First-principles data

compound, method, remark, result
"interface of InGaAs (In content 6.25%) with In0.3125Al0.4375Ga0.25As, (001) orientation, at the in-plane lattice constant of GaAs", HSE06+SOC, -, conduction band offset (In0.3125Al0.4375Ga0.25As relative to In0.0625Ga0.9375As) 0.190 eV; valence band offset (In0.0625Ga0.9375As relative to In0.3125Al0.4375Ga0.25As) 0.156 eV; calculated bandgap of In0.0625Ga0.9375As 1.19 eV; calculated bandgap of In0.3125Al0.4375Ga0.25As 1.54 eV
"film of cubic CdS(111)B on RbLaS2(0001), coincidence cell 3", r2SCAN+rVV10, -, interfacial work of separation 0.827 J/m²; shortest film–substrate distance 2.38 Å; interface dipole barrier 3.81 eV
film of CaAg(001) on SnO(001), r2SCAN+rVV10, -, shortest film–substrate distance 2.95 Å; interface dipole barrier -0.636 eV
Cr(100) contact to In4Se3(010), r2SCAN+rVV10 with HSE06 band edges, this method failed a lab check: a barrier's change between two metals on one substrate, φBn 0.453 eV; φBp 0.170 eV